Within PBEsol on HSE06 geometries, substitutional N neighboring substitutional As in C [Fd-3m, no. 227] (charge +1, spin 1/2, about Cs symmetry, nucleus: C with 4 C at 1.49 to 1.55 Å, 1.49 Å from the atom with the most spin) is found to have an isotropic ¹³C hyperfine coupling a of -7.29 MHz, an axial ¹³C hyperfine coupling b (A∥ = a + 2b) of 0.90 MHz and a net spin on the atom (in its Voronoi cell) of 0.000 electrons.

Mo((CH3)3CN)2Cl2 adsorbed on Mo(110) precovered with 14.3 Zn per nm² (1.75 nm² cell) was studied in rev-vdW-DF2 (remark: an adsorbed state may be short-lived), where its net Bader charge on the adsorbate equals -0.85 e, its work function change on adsorption equals -0.48 eV and its highest harmonic wavenumber of the adsorbate equals 3053 cm-1.

Substitutional C in trigonal Te was studied in HSE06 (remark: an unsure finite-size correction; a charge may not be stable; spin-orbit coupling matters here, and is left out; this method missed its lab check), where its transition level below conduction band (0/-1) equals 0.37 eV and its transition level below conduction band (-1/-2) equals 0.25 eV.

A Zn atom (neighbours O at 1.94 and 1.95 Å; H at 1.75 Å; nearest metal Zn at 2.67 Å; 1.56 Å from the defect) at an O vacancy holding one H (charge -1; as H on metal; the missing O was bonded to 1 In and 2 Zn; nearest metals Zn at 1.6 Å, Zn at 1.8 Å, In at 1.8 Å, In at 2.8 Å and Zn at 2.8 Å) in amorphous InGaZnO_x (In/Ga/Zn molar ratio 1/1/4) was studied in r2SCAN (remark: not checked against measurements; a learned potential made the glass; metals trap two of the electrons, and in HSE06 such forms are almost never as stable as charge +1; without the cell's charged background, about 0.2 eV higher per unit of positive charge; with the core hole its sign may differ), where its initial-state Zn 1s binding-energy shift (relative to its element's mean in the defect-free film) equals 1.20 eV and its initial-state Zn 1s binding-energy shift (relative to the same atom without the defect) equals 1.31 eV.

Substitutional Pb on the Zn site in zinc-blende ZnS [F-43m, no. 216] (net magnetization 1 μB (q = +1), 0 μB (q = 0)) was studied in DD-r2SCAN (remark: such values missed their lab check), where its emission width at 0 K (electron capture at charge +1) equals 0.31 eV and its emission width at 0 K (hole capture at charge 0) equals 0.26 eV.

Within rev-vdW-DF2, the band of the rock of CH3 bonded to N (mixed with the antisymmetric N-C stretch of CH3 bonded to N; the 3rd highest in wavenumber of 3 such; 6 modes per cell) at the reacting site after the step N-H* + Hf(NMe2)4 → N-Hf(NMe2)3* + HNMe2 on β-phase Si3N4 (10-10) surface with areal densities of 4.5 NH2/nm² and 4.5 NH/nm² (A_cell = 1.3 nm²) (remark: not checked against measurements; the product may have lower forms) is found to have an infrared intensity (per cell, field normal to the surface) of 6.7 km/mol.

Within HSE06, Mn on Ga's site next to interstitial H in wurtzite GaN [P63mc] (in its lowest form at each charge) (remark: not checked against measurements) is found to have a transition level above the valence band top at a hydrostatic volume change of -1.5% (+1/0) of 1.153 eV, a transition level above the valence band top at a hydrostatic volume change of +1.5% (+1/0) of 1.081 eV, a transition level above the valence band top at -2% biaxial strain in the (001) plane (+1/0) of 1.200 eV, a transition level above the valence band top at +2% biaxial strain in the (001) plane (+1/0) of 0.890 eV, a transition level above the valence band top at -1% strain under uniaxial stress along [100] in the most favourable orientation (+1/0) of 1.122 eV and a transition level above the valence band top at +1% strain under uniaxial stress along [100] in the most favourable orientation (+1/0) of 1.110 eV.

An Al atom (in CH3Al; bonded to C, and to 3 Co of the surface) of reacted AlMeCl2 (split into CH3Al (on Co) and 2 × Cl (on Co)) on bare Co(0001) (coverage 1.19 per nm²) was studied in r2SCAN ΔSCF on r2SCAN+rVV10 geometries (remark: not checked against measurements; other products may be lower), where its core-level Al 2p3/2 binding-energy shift (relative to Al bonded to C and 2 Cl in gaseous AlMeCl2, after adding the adsorbate-free surface's work function) equals -4.03 eV, its initial-state part of the Al 2p3/2 shift (relative to Al bonded to C and 2 Cl in gaseous AlMeCl2, after adding the adsorbate-free surface's work function) equals -0.54 eV and its final-state (screening) part of the Al 2p3/2 shift (relative to Al bonded to C and 2 Cl in gaseous AlMeCl2, after adding the adsorbate-free surface's work function) equals -3.49 eV.

a vacancy on the Si site near the SiO2-on-4H-SiC(1-100) interface (in 4H-SiC, d = 2.1 Å from interface 2, site CN = 4 (C)) was studied in HSE06 (remark: one site in one model; the defect moves or rebonds away from this site; includes a wider rearrangement of the stack; this method missed its lab check), where its effective correlation energy U (charge +1) equals 1.33 eV, its effective correlation energy U (charge 0) equals 0.83 eV and its effective correlation energy U (charge -1) equals -0.66 eV.

Within HSE06, substitutional N on the O site in HfSiO4 [I4_1/amd, no. 141] (net magnetization 1 μB (q = 0), 0 μB (q = -1)) (remark: such values missed their lab check) is found to have a relaxation energy (charge 0, from the geometry of charge -1) of 1.25 eV, a Huang Rhys factor (charge 0, from the geometry of charge -1) of 32, an effective phonon energy (charge 0, along the 0/-1 configuration coordinate) of 33 meV, a relaxation energy (charge -1, from the geometry of charge 0) of 1.26 eV, a Huang Rhys factor (charge -1, from the geometry of charge 0) of 30 and an effective phonon energy (charge -1, along the 0/-1 configuration coordinate) of 35 meV.

An O atom (neighbours Ga at 1.87 Å (which has 4 O), Ga at 1.91 Å (4 O), Zn at 2.02 Å (4 O)) in amorphous Ga-Zn oxide (Ga:Zn = 2:1) (defect-free, quenched sample 8, 1 eV broadening, energy scale calibrated to ZnO's measured peak) was studied in LAK with a full core hole on r2SCAN geometries (remark: not checked against measurements; a learned potential made the glass), where its peak cross-section of the O K-edge absorption (the only peak) equals 1.18 Mb.

the aqueous cleavage of the In-O bond of In(OH)2(H2O)-OSn(OH)3 (a cluster model of an oxide of In, Ga, Zn or Sn, such as IGZO or ITO) by HF (3 further explicit waters, etchant at 1 mol/L, a path on which the metal first binds the new group) was studied in ωB97M-V/C-PCM//B3LYP-D4 (remark: this method missed its lab check; a structure keeps a stray imaginary mode; includes the metal's uptake of water; the metal may hold too few waters; forms with a further bridge, which can be much lower, were left out), where its Gibbs energy of the product complex relative to the separated reactants (25 °C) equals -104.5 kJ/mol.

Within r2SCAN, substitutional Ti on the Si site neighboring substitutional F on the C site in 4H-SiC (4H structure, charge state +1, at the carbon site coordinated by 4 Si at 1.88 to 1.90 Å and the silicon site coordinated by 4 C at 1.88 to 1.89 Å) (remark: such values missed their lab check) is found to have an initial-state C 1s binding-energy shift from the perfect crystal (one atom 3.3 Å from the defect's centre) of 0.34 eV, an initial-state Si 2p binding-energy shift from the perfect crystal (mean over 2 atoms 3.6 Å from the defect's centre, the lower in value of 2 sorts there) of 0.30 eV, an initial-state Si 2p binding-energy shift from the perfect crystal (one atom 3.6 Å from the defect's centre, the higher in value of 2 sorts there) of 0.49 eV, an initial-state C 1s binding-energy shift from the perfect crystal (mean over 2 atoms 3.7 Å from the defect's centre) of 0.68 eV and an initial-state Si 2p binding-energy shift from the perfect crystal (mean over 2 atoms 4.9 Å from the defect's centre) of 0.59 eV.

Within optB88-vdW//rev-vdW-DF2, the reaction Mo(PF3)6* → Mo(PF3)5* + PF3* on Si-terminated tetragonal MoSi2(112) precovered with 1.8 PF3 per nm² (lateral cell area: 1.65 nm²) (remark: the same calculation in rev-vdW-DF2 missed its lab check on clean surfaces' barriers; the layer rearranges into a lower form than its reference; counts from the reactant's rearranged layer) is found to have an activation barrier from the adsorbed reactant of 1.13 eV.

Within r2SCAN on HSE06 geometries, substitutional Ti on the Mg site neighboring substitutional F on the O site in MgO (0 charge state, S = 3/2, symmetry close to Cs) is found to have a net spin on all the F atoms of 0.12 electrons, a net spin on all the Mg atoms of 0.32 electrons, a net spin on all the O atoms of 0.42 electrons and a net spin on all the Ti atoms of 2.14 electrons.

Within RPBE//rev-vdW-DF2, the reaction Ni(CH3NC(CH3)NCH2)(Me-amd)* → Ni(Me-amd)* + CH3NC(CH3)NCH2* on Al-terminated NiAl(100) (Me-amd: N,N'-dimethylacetamidinate) (remark: this method puts whole depositions too far uphill) is found to have a reaction energy (each species adsorbed separately) of -0.68 eV.